- In1 P1 (space group F-43m), ordered alloy with Mg substituting for 1 of 8 In atoms, neutral In7MgP8 supercell, space group F-43m: GGA-PBEsol mean lattice constant a (of the host's cell) 5.865 Å
- W (space group Im-3m), ordered alloy with Li on 1 of 16 W sites, neutral W15Li cell of symmetry Pm-3m: r²SCAN mean lattice constant a (of the host's cell) 3.154 Å
- Mo (space group Im-3m), ordered alloy with Hf substituting for 1 of 16 Mo atoms, neutral Mo15Hf supercell, space group Pm-3m: r²SCAN mean lattice constant a (of the host's cell) 3.169 Å
- Ge (space group Fd-3m), ordered alloy with Bi substituting for 1 of 16 Ge atoms, neutral Ge15Bi supercell, space group F-43m: RPBE mean lattice constant a (of the host's cell) 5.945 Å
- Ru (space group P6_3/mmc), ordered alloy with P substituting for 1 of 16 Ru atoms, neutral Ru15P cell of symmetry Pm: RPBE mean lattice constant a (of the host's cell) 2.727 Å, mean lattice constant c (of the host's cell) 4.322 Å
- N1 Ti1 (space group Fm-3m), ordered alloy with Cl substituting for 1 of 8 N atoms, neutral Ti8N7Cl cell of symmetry Fm-3m: GGA-PBEsol mean lattice constant a (of the host's cell) 4.309 Å
- Cu (space group Fm-3m), ordered alloy with Rh on 1 of 16 Cu sites, neutral Cu15Rh cell of symmetry Im-3m: r²SCAN mean lattice constant a (of the host's cell) 3.592 Å